- conversion of adsorbed Mo(CO)6 and adsorbed oxygen into adsorbed Mo(CO)5 and adsorbed CO2 on Mo(110): harmonic transition-state theory on rev-vdW-DF2 (remark: this method missed its lab check on barriers; a lower path, on which other bonds change too, may exist) log10 of the forward rate constant in s⁻¹ (200 °C, per site at unit coverages) -4.8, log10 of the forward rate constant in s⁻¹ (300 °C, per site at unit coverages) -1.6, log10 of the forward rate constant in s⁻¹ (400 °C, per site at unit coverages) 0.7, log10 of the backward rate constant in s⁻¹ (300 °C, per site at unit coverages) 1.5
- formation of Me-amd* and O* from CH3NC(CH3)(O)NCH3* on the (0001) surface of ruthenium, Me-amd: N,N'-dimethylacetamidinate: harmonic transition-state theory on rev-vdW-DF2 (remark: this method missed its lab check on barriers) log10 of the forward rate constant in s⁻¹ (200 °C) 9.2, log10 of the forward rate constant in s⁻¹ (300 °C) 10.0, log10 of the forward rate constant in s⁻¹ (400 °C) 10.5, log10 of the backward rate constant in s⁻¹ (300 °C, per site at unit coverages) -2.4
- reaction Ni(iPr-amd)* + H* → Ni* + HiPr-amd* on Ni/Si-terminated NiSi(111), HiPr-amd: N,N'-diisopropylacetamidine, iPr-amd: N,N'-diisopropylacetamidinate: harmonic transition-state theory on r2SCAN+rVV10//rev-vdW-DF2 (remark: the same calculation in rev-vdW-DF2 missed its lab check on barriers; no saddle was found on the path) log10 of the forward rate constant in s⁻¹ (200 °C, per site at unit coverages) -8.7, log10 of the forward rate constant in s⁻¹ (300 °C, per site at unit coverages) -4.6, log10 of the forward rate constant in s⁻¹ (400 °C, per site at unit coverages) -1.8, log10 of the backward rate constant in s⁻¹ (300 °C, per site at unit coverages) 0.0
- elementary step PH2* → PH* + H* at the Al/Co-terminated (110) surface of CoAl: harmonic transition-state theory on optB88-vdW//rev-vdW-DF2 (remark: the same calculation in rev-vdW-DF2 missed its lab check on barriers) log10 of the forward rate constant in s⁻¹ (200 °C) 10.9, log10 of the forward rate constant in s⁻¹ (300 °C) 11.3, log10 of the forward rate constant in s⁻¹ (400 °C) 11.6, log10 of the backward rate constant in s⁻¹ (300 °C, per site at unit coverages) 8.0
- the reaction Ir(CH2CHCH2)(CO)2* → Ir(CO)2* + CH2CHCH2* on Ir(111): harmonic transition-state theory on RPBE//rev-vdW-DF2 log10 of the forward rate constant in s⁻¹ (200 °C) 2.7, log10 of the forward rate constant in s⁻¹ (300 °C) 4.5, log10 of the forward rate constant in s⁻¹ (400 °C) 5.8, log10 of the backward rate constant in s⁻¹ (300 °C, per site at unit coverages) 3.1
- reaction Mo(CH3C(CH2)(CH3)N)* → Mo* + CH3C(CH2)(CH3)N* on Mo/Si-terminated tetragonal MoSi2(110): harmonic transition-state theory on optB88-vdW//rev-vdW-DF2 (remark: the same calculation in rev-vdW-DF2 missed its lab check on barriers; the saddle has no imaginary mode on a rigid slab) log10 of the forward rate constant in s⁻¹ (200 °C) 2.0, log10 of the forward rate constant in s⁻¹ (300 °C) 3.9, log10 of the forward rate constant in s⁻¹ (400 °C) 5.2, log10 of the backward rate constant in s⁻¹ (300 °C, per site at unit coverages) 4.0
- decomposition of adsorbed COH to adsorbed OH and adsorbed atomic carbon on the W(110) surface: harmonic transition-state theory on r2SCAN+rVV10//rev-vdW-DF2 (remark: the same calculation in rev-vdW-DF2 missed its lab check on barriers) log10 of the forward rate constant in s⁻¹ (200 °C) 4.8, log10 of the forward rate constant in s⁻¹ (300 °C) 6.2, log10 of the forward rate constant in s⁻¹ (400 °C) 7.1, log10 of the backward rate constant in s⁻¹ (300 °C, per site at unit coverages) -6.4
- the reaction OSiO* → SiO* + O* on Co/Si-terminated CoSi(100): harmonic transition-state theory on r2SCAN+rVV10//rev-vdW-DF2 (remark: the same calculation in rev-vdW-DF2 missed its lab check on barriers; the slab's lower magnetic state isn't used) log10 of the forward rate constant in s⁻¹ (200 °C) 2.9, log10 of the forward rate constant in s⁻¹ (300 °C) 4.7, log10 of the forward rate constant in s⁻¹ (400 °C) 5.9, log10 of the backward rate constant in s⁻¹ (300 °C, per site at unit coverages) 10.0
- reaction AlH2(iPr-amd)* → AlH2* + iPr-amd* on Cu(111), iPr-amd: N,N'-diisopropylacetamidinate: harmonic transition-state theory on RPBE//rev-vdW-DF2 (remark: only an estimate, as no saddle converged) log10 of the forward rate constant in s⁻¹ (200 °C) -20.1, log10 of the forward rate constant in s⁻¹ (300 °C) -14.7, log10 of the forward rate constant in s⁻¹ (400 °C) -10.9, log10 of the backward rate constant in s⁻¹ (300 °C, per site at unit coverages) 3.4, log10 of the reaction probability per collision from the gas (300 °C) -28.8
- reaction Rh(hfac)* → Rh* + hfac* on Rh(111), hfac: hexafluoroacetylacetonate: harmonic transition-state theory on optB88-vdW//rev-vdW-DF2 (remark: the same calculation in rev-vdW-DF2 missed its lab check on barriers) log10 of the forward rate constant in s⁻¹ (200 °C) 7.7, log10 of the forward rate constant in s⁻¹ (300 °C) 8.5, log10 of the forward rate constant in s⁻¹ (400 °C) 9.0, log10 of the backward rate constant in s⁻¹ (300 °C, per site at unit coverages) 10.2
- SiBrI(a) → SiI(a) + Br(a) on the Si-terminated (10-12) face of TaSi2: harmonic transition-state theory on optB88-vdW//rev-vdW-DF2 (remark: the same calculation in rev-vdW-DF2 missed its lab check on barriers) log10 of the forward rate constant in s⁻¹ (200 °C) 10.7, log10 of the forward rate constant in s⁻¹ (300 °C) 11.0, log10 of the forward rate constant in s⁻¹ (400 °C) 11.3, log10 of the backward rate constant in s⁻¹ (300 °C, per site at unit coverages) 4.7
- the reaction Si2H6* + F* → SiH3SiH2* + HF* on Si-terminated NbSi2(10-12): harmonic transition-state theory on rev-vdW-DF2 (remark: this method missed its lab check on barriers) log10 of the forward rate constant in s⁻¹ (200 °C, per site at unit coverages) -1.7, log10 of the forward rate constant in s⁻¹ (300 °C, per site at unit coverages) 1.0, log10 of the forward rate constant in s⁻¹ (400 °C, per site at unit coverages) 2.9, log10 of the backward rate constant in s⁻¹ (300 °C, per site at unit coverages) 4.8
- HCO_ad → CO_ad + H_ad on TiSi2(021) (C49 phase, Si termination, axes b > c > a): harmonic transition-state theory on r2SCAN+rVV10//rev-vdW-DF2 (remark: the same calculation in rev-vdW-DF2 missed its lab check on barriers) log10 of the forward rate constant in s⁻¹ (200 °C) 3.8, log10 of the forward rate constant in s⁻¹ (300 °C) 5.3, log10 of the forward rate constant in s⁻¹ (400 °C) 6.5, log10 of the backward rate constant in s⁻¹ (300 °C, per site at unit coverages) 3.3
- elementary step N(CH3)3* → CH3N(CH2)CH3* + H* at the Al/Sc-terminated (111) surface of Al3Sc: harmonic transition-state theory on r2SCAN+rVV10//rev-vdW-DF2 (remark: the same calculation in rev-vdW-DF2 missed its lab check on barriers) log10 of the forward rate constant in s⁻¹ (200 °C) 0.7, log10 of the forward rate constant in s⁻¹ (300 °C) 2.8, log10 of the forward rate constant in s⁻¹ (400 °C) 4.4, log10 of the backward rate constant in s⁻¹ (300 °C, per site at unit coverages) 1.7, log10 of the reaction probability per collision from the gas (300 °C) -4.7
- the reaction OH* → H* + O* on Si-terminated tetragonal WSi2(112): harmonic transition-state theory on optB88-vdW//rev-vdW-DF2 (remark: the same calculation in rev-vdW-DF2 missed its lab check on barriers; the surface itself rearranges) log10 of the forward rate constant in s⁻¹ (200 °C) -1.2, log10 of the forward rate constant in s⁻¹ (300 °C) 1.2, log10 of the forward rate constant in s⁻¹ (400 °C) 2.8, log10 of the backward rate constant in s⁻¹ (300 °C, per site at unit coverages) -0.7
- conversion of adsorbed CHCHCHCHCHO and adsorbed oxygen into adsorbed CCHCHCHCHO and adsorbed OH on Ni(111): harmonic transition-state theory on RPBE//rev-vdW-DF2 log10 of the forward rate constant in s⁻¹ (200 °C, per site at unit coverages) -0.1, log10 of the forward rate constant in s⁻¹ (300 °C, per site at unit coverages) 2.2, log10 of the forward rate constant in s⁻¹ (400 °C, per site at unit coverages) 3.9, log10 of the backward rate constant in s⁻¹ (300 °C, per site at unit coverages) 3.9
- Mo(NH2)Cl3* + H* → Mo(NH2)Cl2* + HCl* on the Mo/N-terminated β-Mo2N(001) surface: harmonic transition-state theory on optB88-vdW//rev-vdW-DF2 (remark: the same calculation in rev-vdW-DF2 missed its lab check on barriers; the program warned about an electronic state; only an estimate, as no saddle converged) log10 of the forward rate constant in s⁻¹ (200 °C, per site at unit coverages) -15.0, log10 of the forward rate constant in s⁻¹ (300 °C, per site at unit coverages) -9.9, log10 of the forward rate constant in s⁻¹ (400 °C, per site at unit coverages) -6.4, log10 of the backward rate constant in s⁻¹ (300 °C, per site at unit coverages) 6.7
- NH3* + Cl* → NH2* + HCl* on Al-terminated Al3Ta(110): harmonic transition-state theory on RPBE//rev-vdW-DF2 (remark: a lower minimum lies just before the saddle) log10 of the forward rate constant in s⁻¹ (200 °C, per site at unit coverages) -1.3, log10 of the forward rate constant in s⁻¹ (300 °C, per site at unit coverages) 1.0, log10 of the forward rate constant in s⁻¹ (400 °C, per site at unit coverages) 2.6
- dissociation of adsorbed SiBrN(CH3)2 into adsorbed N(CH3)2 and SiBr on the Si-terminated Mo3Si(110) surface: harmonic transition-state theory on optB88-vdW//rev-vdW-DF2 (remark: the same calculation in rev-vdW-DF2 missed its lab check on barriers) log10 of the forward rate constant in s⁻¹ (200 °C) 5.6, log10 of the forward rate constant in s⁻¹ (300 °C) 7.1, log10 of the forward rate constant in s⁻¹ (400 °C) 8.1, log10 of the backward rate constant in s⁻¹ (300 °C, per site at unit coverages) 9.6